compound	space group	case	theory	remark	result
Hf3VN4	R-3m	-	DFT-PBEsol	-	lattice parameter a 3.132 Å; c-axis length 30.07 Å
NbW2MoSe8	Pmm2	neutral Mo(W) (site 1 of 2), 24-atom host supercell, chemical potentials taken from the elemental phases	PBE+D3(BJ)	-	energy of formation -0.36 eV
tetragonal diiron arsenide(100) slab	-	5.5 Å thin film	DFT-PBE	-	average nearest-neighbor distance ⟨d_NN⟩ 2.450 Å; film thickness (nucleus to nucleus) 3.976 Å; shortest interatomic distance 2.446 Å
FeCoSeTe	Pmm2	2D form, 2 layers thick	rev-vdW-DF2	doubtful	cleaving energy 0.45 J/m²